Q: What does r²SCAN+rVV10 give for MoOCl4 adsorbed on a full inhibitor layer of butanethiol (bound by BuSH → C4H9S* + ½ H2; 5.9 per nm²) on clean Mo(110) surface (1.54 nm² of surface per supercell) (remark: it binds more strongly between the inhibitors; the adsorbed precursor is ionized, so this holds only at about one per cell)?
A: The minimum Mo(molecule)–H(inhibitor) distance is 2.73 Å, the h(Mo) of the precursor above the uppermost heavy atom of the unperturbed layer is 2.9 Å and the Bader net charge of the adsorbate is -0.80 e.

Task: estimate the r²SCAN+rVV10 result for MoCl5 adsorbed on a full inhibitor layer of methanethiol (bound by MeSH → CH3S* + ½ H2; 6.2 per nm²) on clean TiN(100) (1.78 nm² of surface per supercell) (remark: it binds more strongly between the inhibitors; its electronic state is in doubt; the adsorbed precursor is ionized, so this holds only at about one per cell).
Answer: minimum Mo(molecule)–H(inhibitor) distance 2.84 Å, h(Mo) of the precursor above the uppermost heavy atom of the unperturbed layer 2.3 Å and Bader net charge of the adsorbate -0.78 e